MgZnO₂ (Pmc21) with 12.5% of the Mg sites occupied by Ge (2.6×10²¹ cm⁻³) (ordered alloy supercell, periodic charge-neutral doping, pristine r2SCAN lattice constants, SOC not included) was studied in r²SCAN (remark: not checked against measurements; the host is distorted throughout the cell; the valence band edge is ill-defined), where its calculated mean energy of the lowest impurity band in the gap above the valence band edge equals 0.15 eV, its calculated bottom of the lowest-lying impurity band within the bandgap, relative to the VBM equals 0.06 eV, its calculated top of the lowest impurity band in the gap above the valence band edge equals 0.23 eV, its filling of the lowest impurity band in the gap equals 100 %, its Ge character of the lowest in-gap impurity band equals 0.0 % and its projection onto Ge's neighbours of the lowest-lying in-gap impurity band equals 22 %.